DFT results

We ran r2SCAN with spin–orbit coupling + Boltzmann transport with a constant relaxation time on tetragonal Pd5HgSe (P4/mmm, #123) (after r2SCAN structural relaxation) (remark: the same calculation in r2SCAN missed its lab check on Hall coefficients for a constant mean free path; a component's sign depends on the scattering that is assumed) and found that its normal Hall coefficient at 295 K (low field along a, negative for n-type conduction) is 4.54 ×10⁻¹⁰ m³/C, its low-field ordinary R_H (295 K, H ∥ c) is 0.800 ×10⁻¹⁰ m³/C and its ordinary ⟨R_H⟩ (295 K, B → 0, orientation average) is 3.29 ×10⁻¹⁰ m³/C.
We ran PBEsol + Boltzmann transport with a constant relaxation time on 1T-HfTe2 (P-3m1) (r2SCAN structure) (remark: the same calculation in r2SCAN missed its lab check on Hall coefficients for a constant mean free path; without dispersion, so weakly bound layers or chains may lie too far apart; it has a gap, or nearly one, in some functional, so may be no metal; the lattice has imaginary phonons at 295 K in one or more functionals; the mean Hall coefficient's sign depends on the scattering that is assumed; so anisotropic that a polycrystal's value can lie far from the mean) and found that its normal Hall coefficient at 295 K (low field along a, negative for n-type conduction) is -49.3 ×10⁻¹⁰ m³/C, its low-field ordinary R_H (295 K, H ∥ c) is 81.9 ×10⁻¹⁰ m³/C and its ordinary ⟨R_H⟩ (295 K, B → 0, orientation average) is -5.54 ×10⁻¹⁰ m³/C.